DFT results

- clean W(110) vs. a-Si3N4 bearing 4.3 NH2/nm² and 4.3 NH/nm², initial uptake of (diisopropylamino)silane after the inhibitor aniline (100 Pa; a layer with a one-molecule gap in each cell wherever it stays), precursor at 10 Pa: transition-state theory on rev-vdW-DF2//r²SCAN+rVV10 (no better than guessing on published processes) (remark: this method missed its lab check on sticking probabilities; first steps on ideal surfaces, not a film's selectivity; one patch of a glass that a learned potential made; the slab has a lower form; this approach missed its lab check on selectivity; uptake on Si3N4 may be too low; uptake on W(110) may be too high) log10 of the uptake rate ratio of W(110) to Si3N4 at 150 °C 13.3, log10 of the uptake rate ratio of W(110) to Si3N4 at 250 °C 12.0, log10 of the uptake rate ratio of W(110) to Si3N4 at 350 °C 11.1